DFT results

When orthorhombic SnGe3O8 (Immm) is calculated with r2SCAN, without spin-orbit coupling, over all directions, the average electron effective mass is 0.25 mₑ.
When HgZnBe2Te4 (Pc) is calculated with HSE06 with spin-orbit coupling where it matters, over all directions, the average electron effective mass is 0.43 mₑ.
We ran HSE06 with spin-orbit coupling where it matters, over all directions on rhombohedral CuSiPS (R3m) and found that its average electron effective mass is 0.34 mₑ.
We ran HSE06 with spin-orbit coupling where it matters, over all directions on monoclinic GeSe (germanium selenide) (C2/m) (carriers: electrons) and found that its average electron effective mass is 0.18 mₑ.
We ran HSE06 with spin-orbit coupling where it matters, over all directions on trigonal CaSn(OH)2S2 (P-3m1) and found that its average electron effective mass is 0.55 mₑ.
We ran HSE06 with spin-orbit coupling where it matters, over all directions on monoclinic ZrSeS2 (P21/m) (carriers: electrons) and found that its average electron effective mass is 0.59 mₑ.
When hexagonal InGe3Te (P63mc) is calculated with HSE06 with spin-orbit coupling where it matters, over all directions, the average electron effective mass is 0.10 mₑ.
When hexagonal ScAl3C3 (P63/mmc) is calculated with HSE06 with spin-orbit coupling where it matters, over all directions, the average electron effective mass is 0.37 mₑ.
When tetragonal LiGaO2 (lithium gallate) (P41212) is calculated with DFT-r2SCAN, the average electron effective mass is 0.43 mₑ.
When trigonal TmAgGeTe3 (P3m1) is calculated with r2SCAN+rVV10, without spin-orbit coupling, over all directions, the average electron effective mass is 0.67 mₑ.
When orthorhombic In2TeS5 (Pnma) (carriers: electrons) is calculated with HSE06 with spin-orbit coupling where it matters, over all directions, the average electron effective mass is 0.57 mₑ.
We ran HSE06 with spin-orbit coupling where it matters, over all directions on 2H-WSe2 (P63/mmc) and found that its average electron effective mass is 0.49 mₑ.
We ran HSE06 with spin-orbit coupling where it matters, over all directions on InAsSe3 (Pnma) (carriers: electrons) and found that its average electron effective mass is 0.31 mₑ.
When rhombohedral HgGa2Si6Se2 (R-3m) is calculated with HSE06 with spin-orbit coupling where it matters, over all directions, the average electron effective mass is 0.35 mₑ.
When SnICl (Pnma) (carriers: electrons) is calculated with HSE06 with spin-orbit coupling where it matters, over all directions, the average electron effective mass is 0.85 mₑ.
We ran HSE06 with spin-orbit coupling where it matters, over all directions on orthorhombic Cd4OS3 (Pmn21) and found that its average electron effective mass is 0.17 mₑ.